DFT results

[optB88-vdW//rev-vdW-DF2] surface dissociation step P2(ad) → 2 P(ad) on ruthenium(10-15) (remark: the same calculation in rev-vdW-DF2 missed its lab check; the saddle has no imaginary mode on a rigid slab; the top lies below the separated reactants or products): forward barrier Ea,fwd, referenced to the adsorbed reactant = -0.01 eV
[ωB97M-V/C-PCM//B3LYP-D4] the aqueous cleavage of the Si-N bond of Si(NH2)2F-NH2 (a cluster model of silicon nitride) by water (helped by H3PO4), 3 further explicit waters, etchant at 1 mol/L, associative path (remark: this method missed its lab check; the change with temperature is unreliable; ωB97M-V's Si-N barriers are far below those from measured etch rates): log10 of the reaction rate per bond in 1/s from the Eyring equation at 80 °C with 1 M etchant = -3.0, log10 of the reaction rate per bond in 1/s from the Eyring equation at 160 °C with 1 M etchant = -0.1
[ωB97M-V//ωB97X-D3(BJ)] gaseous ZnMe(NC4H8), name: methyl(pyrrolidino)zinc (remark: not checked against measurements): vertical ionisation energy (VIE) = 7.45 eV, adiabatic ionisation potential (AIP) = 7.05 eV
[r2SCAN with HSE06 band edges] t-ZrO2, interstitial Fe (remark: a lower state may be missing; a further charge may be stable): maximum stable charge state = 6 e, q_min (lowest stable charge state) = 0.00 e
[r2SCAN+rVV10] wurtzite Al0.75Sc0.25N with B on 8.33% of the cation sites, (0001) film at -2% biaxial strain, one quasi-random Al32Sc12B4N48 cell, single domain (remark: this method missed its lab check): d33,eff of a clamped film along the film normal = 5.82 pm/V
[a collision-limit estimate on PBE0-D3(BJ)] gas-phase reaction AlCl(OH)2 → AlCl(OH) + OH (remark: not checked against measurements): log₁₀ of the upper-bound high-pressure-limit rate coefficient in s⁻¹ at 200 °C = -38.1, log₁₀ of the upper-bound high-pressure-limit rate coefficient in s⁻¹ at 300 °C = -28.3, log₁₀ of the upper-bound high-pressure-limit rate coefficient in s⁻¹ at 400 °C = -21.5
[transition-state theory on optB88-vdW//r2SCAN+rVV10] clean Mo(110), H2 adsorbed on a full inhibitor layer of aniline (bound by aniline → C6H6N* + ½ H2; 2.6 per nm²), supercell area of 1.54 nm² (remark: r2SCAN+rVV10 missed its lab check on layers' densities and losses): log10 of the first-order rate constant for molecular desorption in s⁻¹ at 150 °C = 12.4, log10 of the first-order rate constant for molecular desorption in s⁻¹ at 250 °C = 12.4, log10 of the first-order rate constant for molecular desorption in s⁻¹ at 350 °C = 12.3, log10 of the first-order rate constant for molecular desorption in s⁻¹ at 450 °C = 12.3
[r2SCAN with a full core hole] amorphous-phase In2O3, O atom (of a hydroxyl; neighbours In at 2.25 Å (which has 5 O), In at 2.30 Å (6 O), In at 2.35 Å (6 O); H at 0.996 Å; 1.0 Å from the defect) at interstitial H (charge +1; as a hydroxyl; nearest metals In at 2.6 Å, In at 2.6 Å, In at 2.9 Å, In at 3.0 Å and In at 3.2 Å), broadening = 1 eV, energy calibrated to expt. ZnO peak (remark: not checked against measurements; a learned potential made the glass): O K-edge absorption cross section at the 1st of 3 peaks = 0.85 Mb, oxygen K-edge photoabsorption cross section at peak 2 of 3 = 1.16 Mb, σ_abs at the 3rd of 3 O K-edge peaks = 1.19 Mb